Relaxed structures from a DFT study of these cases:
- an O vacancy with added H near the interface of amorphous La2O3 on amorphous HfO2
- an O vacancy near the interface of amorphous La2O3 on amorphous HfO2

They can include metastable forms and reference structures, such as a clean host or a free molecule. Learned potentials proposed many of the starting structures, and made any amorphous part.

A periodic cell (HHf40La36O133, charge +1), relaxed in r2SCAN:
210
Lattice="11 0 0 0 11 0 0 0 24.8596" pbc="T T T"
La 1.958 9.255 0.031
O 4.439 6.22 0.284
Hf 9.614 7.159 0.272
O 8.261 2.24 0.361
La 1.131 4.809 0.485
O 0.535 7.477 0.75
O 0.757 10.911 0.925
La 7.62 10.622 0.959
La 4.429 2.04 1.056
La 7.532 4.426 1.402
O 5.927 8.648 1.542
O 8.899 8.556 1.462
O 0.252 3.006 1.585
O 9.508 5.637 1.63
O 2.841 8.598 2.014
O 5.93 0.661 2.3
O 4.016 3.723 2.518
La 3.933 6.093 2.808
La 0.652 0.796 3.03
O 1.441 5.665 2.953
O 6.32 5.829 2.983
La 0.669 7.904 3.15
La 4.512 9.802 3.182
O 9.297 0.267 3.296
La 7.692 7.752 3.364
O 8.014 3.542 3.511
O 3.111 0.699 3.628
La 10.484 4.229 3.648
La 7.426 1.302 4.087
O 9.735 7.668 4.432
O 0.829 9.911 4.441
O 6.71 9.557 4.487
O 0.871 2.597 4.62
La 3.342 2.858 4.62
O 3.955 8.107 4.808
O 4.053 5.109 5.027
La 6.431 4.683 5.076
O 5.694 2.51 5.612
La 9.711 10.026 5.637
O 7.263 6.716 5.731
O 9.943 4.293 5.904
La 2.496 10.637 6.061
O 8.44 0.913 6.188
La 5.704 8.423 6.367
La 2.734 6.494 6.618
O 0.617 7.347 6.641
La 9.511 6.45 6.668
O 2.631 1.934 6.814
La 0.326 2.677 7.01
O 4.945 10.588 6.983
O 0.383 10.871 7.14
La 6.593 1.169 7.511
O 2.859 8.825 7.548
O 9.047 8.731 7.622
O 1.707 4.492 7.781
O 4.502 5.656 7.999
La 3.905 3.383 8.28
La 0.532 8.832 8.455
O 5.723 8.319 8.797
O 6.534 3.039 8.939
O 9.659 5.808 9.022
La 4.084 9.962 9.193
O 4.234 1.258 9.521
O 7.393 0.076 9.563
La 7.849 8.661 9.647
O 10.94 2.516 9.708
La 7.88 4.699 9.948
O 2.005 7.176 9.893
La 0.846 5.159 9.974
O 1.839 10.397 9.967
La 4.572 6.602 10.085
La 9.669 0.52 10.356
O 2.968 3.865 10.406
O 10.16 9.224 10.473
La 2.009 1.517 10.753
O 6.97 6.634 10.79
La 6.026 1.628 11.089
O 6.019 3.856 11.649
O 4.084 8.596 11.558
La 1.505 8.771 11.712
O 8.366 1.483 12.077
O 8.579 4.99 12.248
O 0.089 1.021 12.269
O 3.825 1.537 12.333
O 0.001 7.01 12.28
O 7.884 9.736 12.274
O 4.614 5.888 12.445
O 1.111 4.577 12.458
La 3.441 3.889 12.796
La 9.998 3.186 12.933
La 8.893 7.757 12.864
Hf 6.675 5.166 13.028
Hf 4.4 7.7 13.333
O 2.129 10.605 13.283
Hf 8.143 0.164 13.605
O 6.12 0.859 13.601
O 2.387 7.438 13.576
H 7.419 3.287 13.71
O 6.471 7.25 13.655
Hf 0.878 6.13 13.832
Hf 3.928 0.354 14.004
O 9.932 9.851 14.144
Hf 0.517 0.427 14.212
O 4.54 9.445 14.439
O 5.444 4.34 14.528
O 9.659 1.478 14.554
O 1.321 2.245 14.591
O 10.695 4.538 14.735
O 2.512 4.984 14.881
O 7.914 5.732 14.896
O 10.345 7.223 14.922
O 4.21 2.038 15.033
Hf 6.309 2.414 15.053
O 4.609 7.031 15.448
O 7.705 8.983 15.481
O 7.571 0.782 15.68
Hf 6.705 7.152 15.759
O 2.758 10.878 15.885
Hf 1.225 3.668 15.966
Hf 9.753 8.875 16.046
O 8.146 3.313 16.123
Hf 4.222 4.897 16.135
O 0.036 0.005 16.236
Hf 9.448 5.359 16.157
Hf 4.029 9.103 16.408
O 5.184 0.066 16.451
Hf 9.336 1.45 16.726
O 0.474 5.681 16.839
O 5.504 2.997 16.902
O 2.994 3.437 16.898
O 8.738 7.149 17.007
O 10.73 2.946 17.146
Hf 6.886 10.278 17.053
Hf 3.803 1.526 17.187
O 2.299 8.374 17.154
O 5.812 8.463 17.242
O 5.998 5.563 17.251
O 8.883 10.425 17.426
O 3.4 6.048 17.604
Hf 1.498 10.323 17.554
O 10.906 8.886 17.727
Hf 7.152 3.687 17.902
O 1.879 1.387 18.016
O 8.824 4.877 18.084
O 7.897 1.803 18.222
O 3.547 10.334 18.238
Hf 1.461 6.628 18.271
O 10.135 1.068 19.039
O 1.449 4.524 18.986
Hf 4.868 6.261 18.97
O 6.288 10.35 18.991
O 4.635 1.705 19.142
Hf 0.608 2.646 19.16
Hf 8.923 6.527 19.204
O 8.491 8.509 19.189
Hf 9.88 10.015 19.299
O 0.952 10.336 19.546
O 10.889 6.952 19.635
O 6.876 6.51 19.687
O 4.469 4.563 19.835
O 7.062 3.435 19.893
Hf 4.502 10.808 19.947
O 4.806 7.977 20.05
O 2.748 6.662 20.051
Hf 6.711 8.643 20.144
Hf 8.46 1.865 20.349
O 9.977 3.284 20.319
O 1.738 2.62 20.838
Hf 5.261 2.856 20.803
Hf 2.448 4.702 20.81
O 8.526 10.777 20.77
O 3.163 9.675 21.118
O 10.367 9.127 21.214
O 9.087 5.883 21.271
O 5.76 9.971 21.407
O 0.662 5.22 21.494
Hf 1.237 9.972 21.462
O 6.717 1.679 21.642
O 4.14 1.08 21.65
Hf 3.637 7.691 21.814
O 7.599 7.985 21.797
Hf 10.845 7.044 21.925
O 3.723 3.52 22.044
Hf 10.134 4.059 22.282
O 6.105 4.271 22.287
O 9.095 2.213 22.421
Hf 7.352 5.969 22.446
O 1.56 8.151 22.409
O 3.011 5.89 22.541
Hf 8.579 9.617 22.543
O 1.105 0.443 22.711
O 5.392 6.742 22.663
Hf 2.456 2.068 22.844
Hf 5.023 10.767 23.118
O 9.725 8.134 23.337
O 0.645 3.14 23.376
O 8.387 4.431 23.397
Hf 7.269 2.603 23.466
Hf 4.479 4.827 23.606
O 10.607 5.779 23.643
O 4.128 8.88 23.629
O 6.733 9.488 23.825
O 9.102 10.754 24.007
O 3.383 0.644 24.127
O 6.079 1.026 24.219
O 3.049 3.492 24.422
O 7.436 6.671 24.413
La 10.473 1.485 24.605
Hf 5.703 7.807 24.618
O 5.837 3.662 24.734

A periodic cell (HHf40La36O133, net moment 1 μB), relaxed in r2SCAN:
210
Lattice="11 0 0 0 11 0 0 0 24.8596" pbc="T T T"
La 1.944 9.251 0.044
O 4.438 6.196 0.305
Hf 9.622 7.157 0.305
O 8.254 2.222 0.362
La 1.147 4.817 0.45
O 0.528 7.485 0.811
La 7.626 10.615 0.935
O 0.692 10.887 0.874
La 4.427 1.977 1.118
La 7.509 4.415 1.409
O 8.838 8.562 1.427
O 0.278 3.004 1.536
O 9.505 5.619 1.633
O 5.891 8.617 1.574
O 2.867 8.617 2.015
O 6.026 0.625 2.317
O 4.283 3.754 2.517
La 4.024 6.071 2.792
O 1.541 5.63 2.935
La 0.751 0.79 2.972
O 6.405 5.854 3.007
O 3.239 0.869 3.188
La 0.819 7.886 3.238
La 4.546 9.812 3.192
O 9.41 0.222 3.362
La 7.735 7.79 3.392
O 8.065 3.506 3.493
La 10.527 4.218 3.604
La 7.527 1.258 4.093
O 9.8 7.753 4.405
O 1.054 9.951 4.409
O 0.984 2.605 4.511
O 6.688 9.531 4.524
La 3.45 2.826 4.559
O 3.924 8.174 4.875
O 4.147 5.092 5.012
La 6.526 4.643 5.056
O 5.784 2.446 5.526
La 9.864 10.029 5.641
O 7.338 6.685 5.742
O 10.01 4.323 5.84
O 8.57 0.934 6.234
La 2.644 10.454 6.157
O 0.706 7.474 6.501
La 5.746 8.322 6.455
La 2.747 6.419 6.559
La 9.599 6.484 6.635
O 2.784 1.847 6.675
La 0.452 2.572 6.882
O 5.061 10.493 7.066
O 0.572 10.755 7.119
La 6.635 1.183 7.484
O 9.13 8.778 7.568
O 1.708 4.468 7.663
O 3.061 8.644 7.697
O 4.452 5.605 8.012
La 3.862 3.329 8.289
La 0.623 8.778 8.51
O 6.5 3.063 8.872
O 5.895 8.156 8.923
O 9.632 6.022 8.986
O 0.565 2.224 9.26
La 4.313 9.867 9.313
O 7.391 0.146 9.544
O 4.285 1.223 9.549
La 8.039 8.854 9.63
La 7.83 4.787 9.89
La 0.633 4.882 9.912
O 1.847 7.019 9.968
O 2.07 10.207 9.972
La 4.167 6.494 10.081
La 9.687 0.964 10.218
O 10.235 9.585 10.349
O 2.978 3.977 10.406
O 9.497 3.438 10.548
La 2.103 1.331 10.738
La 6.04 1.733 11.098
O 6.006 3.988 11.542
O 3.986 8.534 11.572
La 1.397 8.78 11.74
O 8.271 1.377 12.123
O 0.054 1.243 12.208
O 8.318 5.346 12.31
O 7.703 9.635 12.32
O 3.844 1.592 12.367
O 0.998 4.646 12.448
O 10.865 7.109 12.362
O 4.479 5.867 12.48
La 3.242 3.877 12.799
La 9.694 3.331 12.876
La 8.719 7.698 13.004
Hf 6.481 5.163 13.095
O 2.045 10.685 13.226
Hf 4.296 7.7 13.356
Hf 8.044 0.083 13.592
O 6.031 0.836 13.636
O 2.288 7.476 13.614
H 7.268 3.285 13.656
O 6.336 7.223 13.703
Hf 0.783 6.161 13.833
Hf 3.861 0.36 14.011
Hf 0.395 0.541 14.117
O 9.86 9.886 14.122
O 4.459 9.446 14.449
O 9.58 1.521 14.54
O 1.326 2.255 14.619
O 5.316 4.279 14.568
O 10.627 4.575 14.753
O 2.434 5.007 14.905
O 7.822 5.743 14.972
O 10.286 7.234 15.011
O 4.146 1.991 15.098
Hf 6.238 2.371 15.081
O 4.523 7.041 15.498
O 7.651 8.969 15.495
O 7.516 0.745 15.687
Hf 6.615 7.147 15.822
O 2.728 10.848 15.912
Hf 1.147 3.681 15.968
Hf 9.715 8.941 16.047
O 8.054 3.272 16.099
O 10.985 0.007 16.191
Hf 4.132 4.892 16.166
Hf 9.418 5.445 16.179
Hf 3.974 9.106 16.436
O 5.148 0.053 16.501
Hf 9.287 1.453 16.672
O 5.447 2.975 16.94
O 2.916 3.434 16.916
O 0.425 5.684 16.895
O 8.686 7.192 17.063
Hf 6.849 10.266 17.08
Hf 3.749 1.514 17.211
O 10.683 2.922 17.165
O 2.254 8.371 17.193
O 5.932 5.556 17.267
O 5.761 8.459 17.29
O 8.848 10.45 17.448
Hf 1.444 10.332 17.544
O 3.348 6.044 17.649
O 10.855 8.915 17.726
Hf 7.117 3.674 17.893
O 1.825 1.372 18.038
O 8.772 4.888 18.071
O 7.906 1.813 18.227
Hf 1.424 6.628 18.311
O 3.496 10.334 18.27
O 1.415 4.53 19.02
Hf 4.829 6.259 18.998
O 6.251 10.355 19.017
O 10.127 1.055 19.15
O 4.585 1.701 19.169
Hf 0.571 2.649 19.179
Hf 8.88 6.534 19.211
O 8.457 8.517 19.222
Hf 9.854 10.012 19.326
O 0.936 10.289 19.555
O 6.841 6.513 19.688
O 10.846 6.976 19.656
O 7.024 3.424 19.886
O 4.432 4.563 19.862
Hf 4.465 10.806 19.967
O 2.715 6.66 20.093
O 4.772 7.971 20.084
Hf 6.675 8.646 20.164
O 9.939 3.317 20.315
Hf 8.441 1.863 20.358
O 1.716 2.622 20.849
Hf 5.24 2.852 20.815
Hf 2.418 4.694 20.84
O 8.472 10.763 20.782
O 10.335 9.138 21.244
O 3.146 9.673 21.164
O 9.058 5.884 21.288
O 5.733 9.97 21.428
O 0.633 5.236 21.504
Hf 1.215 9.971 21.475
O 4.118 1.079 21.676
O 6.697 1.679 21.651
Hf 3.606 7.673 21.848
O 7.56 7.972 21.812
Hf 10.81 7.052 21.94
O 3.705 3.515 22.066
Hf 10.111 4.064 22.281
O 6.091 4.268 22.282
O 9.088 2.215 22.414
O 1.53 8.149 22.431
Hf 7.331 5.961 22.47
Hf 8.551 9.606 22.543
O 2.977 5.875 22.59
O 1.083 0.457 22.703
O 5.364 6.723 22.684
Hf 2.451 2.057 22.865
Hf 4.992 10.75 23.137
O 0.644 3.158 23.366
O 8.375 4.419 23.406
O 9.695 8.128 23.358
Hf 7.253 2.588 23.476
Hf 4.476 4.8 23.626
O 10.592 5.786 23.658
O 4.11 8.857 23.652
O 6.707 9.472 23.843
O 9.074 10.779 23.97
O 3.352 0.612 24.138
O 6.057 1.008 24.229
O 7.413 6.652 24.43
O 3.053 3.464 24.455
La 10.461 1.496 24.583
Hf 5.693 7.794 24.639
O 5.847 3.648 24.718

A periodic cell (HHf40La36O133, charge +1), relaxed in r2SCAN:
210
Lattice="11 0 0 0 11 0 0 0 24.8596" pbc="T T T"
La 1.991 9.21 0.087
O 8.283 2.197 0.347
La 1.206 4.739 0.312
O 4.429 6.199 0.284
Hf 9.69 7.163 0.336
O 0.607 7.404 0.841
La 7.617 10.609 0.92
O 0.729 10.864 0.885
La 4.385 1.979 1.107
La 7.614 4.399 1.383
O 8.887 8.569 1.438
O 0.314 3.051 1.502
O 5.918 8.629 1.573
O 9.538 5.665 1.701
O 2.909 8.586 2.058
O 6.033 0.658 2.308
O 3.799 3.807 2.387
La 4.007 6.058 2.806
La 0.762 0.811 2.977
O 6.395 5.778 2.982
O 3.259 0.866 3.177
La 4.569 9.82 3.232
La 0.804 7.967 3.312
O 9.459 0.198 3.393
La 7.721 7.775 3.385
O 8.12 3.489 3.469
O 1.571 5.846 3.646
La 10.602 4.292 3.652
La 7.577 1.263 4.064
O 0.978 2.617 4.526
La 3.449 2.816 4.548
O 9.749 7.839 4.45
O 6.649 9.479 4.535
O 1.089 10.025 4.472
O 4.271 5.034 4.976
O 3.892 8.216 4.967
La 6.609 4.606 5.059
O 5.805 2.392 5.463
La 9.878 10.053 5.684
O 9.947 4.333 5.847
O 7.339 6.673 5.759
O 8.582 0.957 6.243
La 2.649 10.424 6.229
La 2.661 6.375 6.368
O 0.701 7.597 6.492
La 5.71 8.237 6.513
La 9.606 6.527 6.609
O 2.779 1.849 6.684
La 0.43 2.566 6.88
O 5.067 10.422 7.125
O 0.579 10.78 7.188
La 6.622 1.137 7.445
O 1.652 4.485 7.627
O 9.095 8.797 7.622
O 3.106 8.535 7.828
O 4.395 5.63 7.928
La 3.851 3.356 8.259
La 0.643 8.769 8.535
O 6.459 3.038 8.81
O 9.584 6.047 8.943
O 5.934 8.033 9.075
O 0.488 2.279 9.297
La 4.343 9.86 9.375
O 7.405 0.105 9.536
O 4.267 1.227 9.556
La 7.74 4.801 9.744
La 8.076 8.811 9.666
La 0.543 4.884 9.896
La 3.97 6.549 9.958
O 1.7 7.042 10.024
O 2.074 10.221 9.986
La 9.659 0.957 10.217
O 2.967 4.051 10.366
O 10.226 9.623 10.393
O 9.396 3.557 10.62
La 2.097 1.345 10.717
La 6.041 1.742 11.082
O 6.045 3.986 11.514
O 3.921 8.569 11.553
O 7.825 6.069 11.764
La 1.323 8.828 11.766
O 8.281 1.407 12.132
O 0.051 1.262 12.229
O 7.681 9.691 12.337
O 3.831 1.644 12.355
O 0.976 4.642 12.432
O 4.523 5.925 12.385
O 10.795 7.096 12.374
La 3.24 3.931 12.752
La 9.813 3.253 12.891
Hf 6.454 5.273 12.999
La 8.704 7.81 13.1
O 2.049 10.729 13.217
Hf 4.253 7.743 13.327
Hf 8.042 0.137 13.616
O 6.041 0.921 13.622
H 7.342 3.452 13.61
O 2.252 7.49 13.588
O 6.264 7.316 13.721
Hf 0.754 6.178 13.826
Hf 3.869 0.414 14.005
O 9.879 9.918 14.134
Hf 0.425 0.541 14.167
O 4.429 9.485 14.411
O 5.314 4.356 14.527
O 9.583 1.527 14.557
O 1.283 2.301 14.613
O 10.606 4.598 14.735
O 7.88 5.838 14.786
O 2.42 5.032 14.878
Hf 6.249 2.478 15.045
O 10.307 7.272 15.033
O 4.154 2.049 15.083
O 4.472 7.076 15.485
O 7.653 9.01 15.468
O 7.496 0.82 15.693
Hf 6.589 7.176 15.788
O 2.695 10.892 15.89
Hf 1.138 3.724 15.978
O 8.053 3.378 16.076
Hf 4.117 4.931 16.131
Hf 9.375 5.45 16.147
Hf 9.713 8.961 16.071
O 10.977 0.025 16.216
Hf 3.951 9.126 16.401
O 5.116 0.064 16.46
Hf 9.289 1.468 16.699
O 5.458 3.009 16.913
O 2.915 3.461 16.895
O 0.389 5.688 16.886
O 8.63 7.192 17.023
Hf 6.828 10.3 17.047
Hf 3.753 1.545 17.193
O 10.683 2.934 17.159
O 5.936 5.59 17.211
O 2.236 8.392 17.177
O 5.748 8.489 17.233
O 8.826 10.461 17.444
O 3.338 6.059 17.633
Hf 1.446 10.35 17.561
O 10.848 8.927 17.744
Hf 7.111 3.711 17.897
O 1.839 1.392 18.036
O 8.78 4.902 18.063
O 7.893 1.851 18.21
Hf 1.415 6.629 18.299
O 3.495 10.341 18.253
O 1.418 4.535 19
Hf 4.827 6.279 18.973
O 6.252 10.352 18.99
O 10.113 1.068 19.093
O 4.604 1.707 19.149
Hf 0.576 2.655 19.168
Hf 8.883 6.533 19.211
O 8.473 8.518 19.212
Hf 9.851 10.024 19.331
O 6.841 6.526 19.637
O 0.931 10.322 19.568
O 10.854 6.97 19.655
O 4.458 4.574 19.828
O 7.043 3.45 19.889
Hf 4.469 10.806 19.951
O 2.722 6.663 20.08
O 4.782 7.975 20.078
Hf 6.687 8.648 20.151
O 9.946 3.312 20.308
Hf 8.442 1.871 20.35
O 1.727 2.627 20.833
Hf 5.257 2.86 20.793
Hf 2.432 4.699 20.821
O 8.486 10.769 20.782
O 10.343 9.129 21.242
O 3.154 9.67 21.156
O 9.063 5.872 21.284
O 5.746 9.976 21.409
O 0.645 5.227 21.499
Hf 1.225 9.963 21.481
O 6.704 1.684 21.635
O 4.126 1.078 21.659
Hf 3.619 7.669 21.847
O 7.573 7.962 21.796
Hf 10.825 7.044 21.936
O 3.731 3.526 22.024
Hf 10.111 4.058 22.27
O 6.121 4.258 22.299
O 9.089 2.212 22.403
O 1.542 8.139 22.433
Hf 7.356 5.964 22.499
Hf 8.568 9.59 22.542
O 2.99 5.867 22.584
O 1.091 0.462 22.69
O 5.386 6.71 22.681
Hf 2.486 2.037 22.819
Hf 5.007 10.738 23.127
O 0.651 3.154 23.354
O 8.396 4.411 23.43
O 9.71 8.108 23.366
Hf 7.258 2.58 23.475
Hf 4.51 4.796 23.612
O 4.126 8.847 23.645
O 10.609 5.769 23.656
O 6.716 9.462 23.831
O 9.092 10.76 23.969
O 3.37 0.601 24.127
O 6.066 1.005 24.213
O 3.076 3.419 24.377
O 7.43 6.649 24.449
La 10.49 1.462 24.571
Hf 5.703 7.781 24.65
O 5.855 3.65 24.754

A periodic cell (HHf40La36O133, charge +3), relaxed in r2SCAN:
210
Lattice="11 0 0 0 11 0 0 0 24.8596" pbc="T T T"
La 1.998 9.213 0.07
La 1.238 4.727 0.259
O 4.432 6.19 0.29
Hf 9.7 7.168 0.336
O 8.282 2.185 0.358
O 0.624 7.388 0.846
La 7.615 10.61 0.902
O 0.73 10.852 0.904
La 4.385 1.985 1.078
La 7.652 4.385 1.36
O 0.296 3.076 1.513
O 8.923 8.588 1.455
O 5.93 8.6 1.586
O 9.503 5.733 1.777
O 2.912 8.565 2.075
O 6.019 0.653 2.318
O 3.697 3.825 2.373
La 4.014 6.056 2.773
La 0.768 0.846 2.962
O 6.393 5.765 2.992
O 3.243 0.849 3.202
La 4.582 9.813 3.222
La 7.738 7.74 3.346
La 0.795 7.993 3.275
O 9.441 0.194 3.399
O 8.136 3.495 3.488
La 10.623 4.322 3.645
O 1.577 5.911 3.796
La 7.573 1.274 4.045
O 0.977 2.63 4.536
La 3.447 2.814 4.535
O 9.745 7.852 4.5
O 6.638 9.42 4.524
O 1.038 10.043 4.455
O 4.284 5.03 4.972
O 3.856 8.25 5.006
La 6.614 4.595 5.062
O 5.802 2.363 5.407
La 9.851 10.054 5.703
O 7.349 6.652 5.785
O 9.948 4.351 5.856
O 8.513 0.942 6.233
La 2.622 10.427 6.199
La 2.615 6.352 6.302
O 0.673 7.687 6.478
La 5.696 8.22 6.516
La 9.578 6.53 6.637
O 2.791 1.876 6.686
La 0.435 2.57 6.893
O 5.033 10.418 7.11
O 0.558 10.828 7.174
La 6.566 1.15 7.454
O 1.625 4.516 7.61
O 9.088 8.805 7.652
O 3.051 8.596 7.805
O 4.342 5.684 7.889
La 3.85 3.384 8.279
La 0.609 8.805 8.563
O 6.412 3.129 8.671
O 9.599 6.038 8.941
O 5.896 8.073 9.052
O 0.5 2.3 9.309
La 4.309 9.884 9.389
O 7.391 0.15 9.537
O 4.293 1.24 9.556
La 7.751 4.795 9.743
La 8.028 8.861 9.707
La 0.544 4.9 9.945
La 3.953 6.551 9.974
O 1.696 7.069 10.006
O 2.04 10.245 9.986
La 9.664 0.988 10.241
O 2.966 4.084 10.36
O 10.21 9.617 10.385
O 9.395 3.546 10.624
La 2.099 1.362 10.764
La 6.046 1.727 11.153
O 6.077 3.982 11.479
O 3.913 8.563 11.54
O 7.804 6.101 11.724
La 1.329 8.83 11.798
O 8.292 1.401 12.149
O 0.059 1.255 12.227
O 7.713 9.692 12.306
O 3.851 1.649 12.359
O 0.986 4.632 12.437
O 4.531 5.917 12.371
O 10.812 7.08 12.366
La 3.244 3.932 12.791
La 9.827 3.239 12.927
Hf 6.463 5.275 12.986
La 8.72 7.796 13.101
O 2.064 10.747 13.196
Hf 4.264 7.736 13.328
Hf 8.066 0.119 13.635
O 6.053 0.908 13.619
H 7.343 3.445 13.593
O 2.261 7.486 13.586
O 6.274 7.313 13.709
Hf 0.763 6.174 13.841
Hf 3.883 0.408 14.02
O 9.9 9.906 14.126
Hf 0.449 0.535 14.195
O 4.431 9.475 14.401
O 5.318 4.357 14.511
O 9.595 1.505 14.561
O 1.278 2.312 14.609
O 10.614 4.596 14.739
O 7.891 5.833 14.762
O 2.425 5.032 14.88
Hf 6.259 2.478 15.048
O 10.316 7.266 15.027
O 4.159 2.057 15.076
O 7.66 9.017 15.444
O 4.479 7.069 15.472
O 7.503 0.82 15.691
Hf 6.6 7.176 15.781
O 2.684 10.887 15.869
Hf 1.143 3.727 15.996
O 8.056 3.379 16.072
Hf 4.131 4.928 16.135
Hf 9.374 5.444 16.145
Hf 9.718 8.953 16.073
O 10.978 0.012 16.221
O 5.112 0.062 16.435
Hf 3.951 9.116 16.393
Hf 9.292 1.459 16.719
O 5.462 3.014 16.907
O 2.924 3.46 16.897
O 0.391 5.684 16.887
O 8.623 7.189 17.009
Hf 6.824 10.299 17.04
Hf 3.758 1.545 17.192
O 10.684 2.931 17.16
O 5.945 5.591 17.207
O 2.239 8.386 17.175
O 5.753 8.488 17.215
O 8.823 10.444 17.441
O 3.344 6.056 17.633
Hf 1.452 10.342 17.563
O 10.853 8.914 17.747
Hf 7.114 3.712 17.898
O 1.844 1.389 18.026
O 8.786 4.898 18.062
O 7.88 1.844 18.209
O 3.501 10.339 18.238
Hf 1.419 6.626 18.299
O 1.419 4.525 19.002
Hf 4.835 6.272 18.973
O 6.252 10.338 18.985
O 10.105 1.064 19.061
O 4.609 1.697 19.146
Hf 0.581 2.643 19.166
Hf 8.888 6.523 19.216
O 8.479 8.506 19.216
Hf 9.852 10.017 19.323
O 6.848 6.517 19.645
O 0.93 10.332 19.567
O 10.86 6.958 19.664
O 4.464 4.567 19.827
O 7.047 3.445 19.891
Hf 4.472 10.793 19.945
O 2.724 6.654 20.086
O 4.787 7.967 20.079
Hf 6.693 8.639 20.153
Hf 8.441 1.864 20.343
O 9.95 3.294 20.313
O 1.732 2.612 20.834
Hf 5.259 2.849 20.784
Hf 2.436 4.689 20.817
O 8.495 10.766 20.78
O 10.347 9.119 21.239
O 3.156 9.657 21.151
O 9.068 5.858 21.292
O 5.751 9.968 21.409
O 0.652 5.217 21.514
Hf 1.228 9.955 21.476
O 6.705 1.675 21.636
O 4.124 1.065 21.66
Hf 3.617 7.659 21.843
O 7.581 7.956 21.806
Hf 10.833 7.038 21.934
O 3.739 3.519 22.02
Hf 10.108 4.049 22.267
O 6.135 4.243 22.311
O 9.086 2.206 22.411
O 1.547 8.133 22.437
Hf 7.367 5.957 22.505
Hf 8.582 9.584 22.532
O 2.992 5.857 22.596
O 1.098 0.442 22.704
O 5.394 6.696 22.691
Hf 2.493 2.019 22.804
Hf 5.013 10.728 23.124
O 0.654 3.143 23.351
O 9.729 8.113 23.373
Hf 7.258 2.573 23.467
O 8.401 4.402 23.452
Hf 4.521 4.79 23.599
O 4.129 8.838 23.648
O 10.607 5.762 23.67
O 6.715 9.459 23.84
O 9.091 10.755 23.969
O 3.376 0.586 24.139
O 6.063 1.005 24.219
O 3.087 3.396 24.364
O 7.448 6.649 24.46
La 10.488 1.456 24.558
Hf 5.709 7.772 24.644
O 5.855 3.648 24.776
